| compound | space group | theory | plasma frequency [eV] | rms Fermi velocity [×10⁵ m/s] | resistivity times mean free path [×10⁻¹⁶ Ω m²] | lowest plasma frequency [eV] | highest plasma frequency [eV] | resistivity times mean free path along best axis [×10⁻¹⁶ Ω m²] |
|---|---|---|---|---|---|---|---|---|
| LaRhIrSi2 | I-4m2 | r2SCAN | 4.04 | 5.53 | 18.1 | 3.27 | 5.25 | 11.3 |
| Mg4RhSn2 | Cmmm | r2SCAN | 4.54 | 7.68 | 19.5 | 3.52 | 5.80 | 12.7 |
| YPtZn2Ga | Imm2 | r2SCAN | 5.97 | 7.28 | 10.4 | 5.32 | 6.56 | 8.71 |
| CaZn5Ga2 | Immm | r2SCAN | 5.86 | 10.4 | 15.2 | 5.37 | 6.28 | 13.8 |
| Y2BC2 | I4/mmm | r2SCAN | 4.05 | 4.37 | 15.3 | 2.87 | 5.71 | 8.96 |
| Cr2Pt9Sb | P4/mmm | r2SCAN | 3.24 | 2.46 | 13.4 | 2.53 | 3.54 | 11.6 |
| HfNb3B4 | Pmm2 | r2SCAN | 3.66 | 5.12 | 19.9 | 2.97 | 4.47 | 14.1 |
| Hf2NiAu3 | P4mm | r2SCAN | 3.50 | 6.10 | 25.0 | 1.18 | 4.20 | 17.4 |